DFT results

With HSE06 on r²SCAN geometries, we obtain for a Zn atom (bonded to 4 O; 3.28 Å from the defect) at an O vacancy holding one H (charge +1; as H on metal; the missing O was bonded to 1 Ga and 3 Zn; nearest metals Zn at 1.9 Å, Ga at 2.0 Å, Zn at 2.0 Å, Zn at 2.4 Å and Zn at 3.1 Å) in amorphous gallium-zinc oxide (1:5 Ga:Zn) (remark: such values missed their lab check; a learned potential made the glass) a quadrupole coupling C_Q of ⁶⁷Zn of -20.1 MHz. With LAK on r²SCAN geometries, we obtain for a Zn atom (bonded to 4 O; 2.73 Å from the defect) at an O vacancy (charge +2; the missing O was bonded to 2 In and 1 Zn; nearest metals Zn at 1.5 Å, In at 2.1 Å, Zn at 2.7 Å, In at 2.9 Å and Zn at 3.1 Å) in amorphous indium-zinc oxide (2:1 In:Zn) (remark: such values missed their lab check; a learned potential made the glass) a quadrupole coupling C_Q of ⁶⁷Zn of -14.3 MHz. With r²SCAN, we obtain for a Zn atom (bonded to 4 O; 3.86 Å from the defect) at an O vacancy holding two H (charge 0; as two H on metals; the missing O was bonded to 3 Ga; nearest metals Ga at 1.9 Å, Ga at 2.1 Å, Ga at 2.6 Å, Ga at 3.0 Å and Ga at 3.4 Å) in amorphous gallium-zinc oxide (5:1 Ga:Zn) (remark: such values missed their lab check; a learned potential made the glass; the sign means little, as η is near 1) a quadrupole coupling C_Q of ⁶⁷Zn of -20.6 MHz and a field-gradient asymmetry η of 0.94. Calculations on a Zn atom (bonded to 4 O at 1.94 to 2.03 Å) in a-InGaZnO (In:Ga:Zn = 1:1:2) (defect-free quenched configuration #7) with r²SCAN (remark: such values missed their lab check; a learned potential made the glass) yield a quadrupole coupling C_Q of ⁶⁷Zn of 10.1 MHz and a field-gradient asymmetry η of 0.84. Calculations on a Zn atom (bonded to 4 O; 3.32 Å from the defect) at an O vacancy (charge +2; the missing O was bonded to 4 Zn; nearest metals Zn at 1.9 Å, Zn at 2.2 Å, Zn at 2.5 Å, Zn at 2.5 Å and Zn at 3.3 Å) in amorphous indium-zinc oxide (1:5 In:Zn) with r²SCAN (remark: such values missed their lab check; a learned potential made the glass) yield a quadrupole coupling C_Q of ⁶⁷Zn of -7.5 MHz and a field-gradient asymmetry η of 0.35. Calculations on a Zn atom (bonded to 4 O; 2.43 Å from the defect) at interstitial H (charge -1; as a hydroxyl; nearest metals Zn at 2.3 Å, Zn at 2.4 Å, In at 2.8 Å, Zn at 3.0 Å and In at 3.0 Å) in amorphous indium-zinc oxide (1:2 In:Zn) with r²SCAN (remark: such values missed their lab check; a learned potential made the glass; it may ionize in a larger cell; metals trap two of the electrons, and in HSE06 such forms are almost never as stable as charge +1) yield a quadrupole coupling C_Q of ⁶⁷Zn of 19.0 MHz and a field-gradient asymmetry η of 0.35. Calculations on a Zn atom (bonded to 4 O; 3.71 Å from the defect) at interstitial H (charge +1; as a hydroxyl; nearest metals In at 2.6 Å, In at 2.7 Å, In at 2.7 Å, In at 2.8 Å and In at 2.9 Å) in amorphous indium-zinc oxide (1:1 In:Zn) with LAK on r²SCAN geometries (remark: such values missed their lab check; a learned potential made the glass) yield a quadrupole coupling C_Q of ⁶⁷Zn of 15.6 MHz. With LAK on r²SCAN geometries, we obtain for a Zn atom (bonded to 4 O; 3.95 Å from the defect) at an O vacancy with one H 2.8 Å away (charge -1; as H on metal; the missing O was bonded to 3 Ga; the metals nearest to the vacant site are Ga at 1.5 Å, Ga at 1.6 Å, Ga at 2.5 Å, Zn at 3.3 Å and Zn at 3.7 Å) in amorphous Ga-Zn oxide (Ga:Zn = 1:2) (remark: such values missed their lab check; a learned potential made the glass; metals trap two of the electrons, and in HSE06 such forms are almost never as stable as charge +1) a quadrupole coupling C_Q of ⁶⁷Zn of 29.4 MHz. With HSE06 on r²SCAN geometries, we obtain for a Zn atom (bonded to 4 O; 2.20 Å from the defect) at an O vacancy (charge +2; the missing O was bonded to 2 In and 2 Zn; nearest metals Zn at 2.2 Å, In at 2.2 Å, Zn at 2.6 Å, In at 2.6 Å and Ga at 3.3 Å) in a-InGaZnO (In:Ga:Zn = 5:1:6) (remark: such values missed their lab check; a learned potential made the glass) a quadrupole coupling C_Q of ⁶⁷Zn of -26.8 MHz. Calculations on a Zn atom (bonded to 4 O at 1.90 to 2.01 Å) in amorphous gallium-zinc oxide (1:1 Ga:Zn) (defect-free quenched configuration #7) with r²SCAN (remark: such values missed their lab check; a learned potential made the glass) yield a quadrupole coupling C_Q of ⁶⁷Zn of 21.9 MHz and a field-gradient asymmetry η of 0.56. With r²SCAN, we obtain for a Zn atom (bonded to 4 O at 1.93 to 2.16 Å) in a-InGaZnO (In:Ga:Zn = 2:1:3) (defect-free quenched configuration #4) (remark: such values missed their lab check; a learned potential made the glass) a quadrupole coupling C_Q of ⁶⁷Zn of 22.1 MHz and a field-gradient asymmetry η of 0.55. Calculations on a Zn atom (bonded to 4 O at 1.89 to 2.14 Å) in a-InGaZnO (In:Ga:Zn = 2:3:1) (defect-free quenched configuration #8) with HSE06 on r²SCAN geometries (remark: such values missed their lab check; a learned potential made the glass) yield a quadrupole coupling C_Q of ⁶⁷Zn of 27.0 MHz. Calculations on a Zn atom (bonded to 4 O; 2.62 Å from the defect) at an O vacancy holding one H (charge +1; as H on metal; the missing O was bonded to 1 Ga and 3 Zn; nearest metals Zn at 1.8 Å, Zn at 1.8 Å, Zn at 2.7 Å, Zn at 2.9 Å and Ga at 2.9 Å) in a-InGaZnO (In:Ga:Zn = 1:3:6) with r²SCAN (remark: such values missed their lab check; a learned potential made the glass; includes a lasting rearrangement of the glass) yield a quadrupole coupling C_Q of ⁶⁷Zn of 27.9 MHz and a field-gradient asymmetry η of 0.75. Calculations on a Zn atom (bonded to 4 O at 1.93 to 2.01 Å) in a-InGaZnO4 model prepared by cooling at 3 K/ps (defect-free quenched configuration #6) with HSE06 on r²SCAN geometries (remark: such values missed their lab check; a learned potential made the glass) yield a quadrupole coupling C_Q of ⁶⁷Zn of 13.2 MHz. Calculations on a Zn atom (bonded to 3 O and 1 H; to 4 O without the defect; 1.74 Å from the defect) at an O vacancy holding one H (charge +1; as H on metal; the missing O was bonded to 1 In, 1 Ga and 1 Zn; nearest metals Ga at 1.7 Å, Zn at 1.8 Å, In at 2.3 Å, Zn at 3.4 Å and In at 3.5 Å) in a-InGaZnO (In:Ga:Zn = 5:1:3) with r²SCAN (remark: such values missed their lab check; a learned potential made the glass; the sign means little, as η is near 1) yield a quadrupole coupling C_Q of ⁶⁷Zn of -20.3 MHz and a field-gradient asymmetry η of 0.93. With r²SCAN, we obtain for a Zn atom (bonded to 4 O; 3.21 Å from the defect) at an O vacancy holding two H (charge +2; as one H on metal and a hydroxyl; the missing O was bonded to 2 Ga and 1 Zn; nearest metals Ga at 1.8 Å, Ga at 1.9 Å, Zn at 3.2 Å, Ga at 3.4 Å and Ga at 3.5 Å) in amorphous gallium-zinc oxide (2:1 Ga:Zn) (remark: such values missed their lab check; a learned potential made the glass; the sign means little, as η is near 1) a quadrupole coupling C_Q of ⁶⁷Zn of 11.6 MHz and a field-gradient asymmetry η of 0.91. With r²SCAN, we obtain for a Zn atom (bonded to 4 O; 3.98 Å from the defect) at an O vacancy holding one H (charge +1; as H on metal; the missing O was bonded to 4 Zn; nearest metals Zn at 1.9 Å, Zn at 2.0 Å, Zn at 2.1 Å, Zn at 2.7 Å and Zn at 3.4 Å) in amorphous indium-zinc oxide (1:3 In:Zn) (remark: such values missed their lab check; a learned potential made the glass) a quadrupole coupling C_Q of ⁶⁷Zn of 25.6 MHz and a field-gradient asymmetry η of 0.18.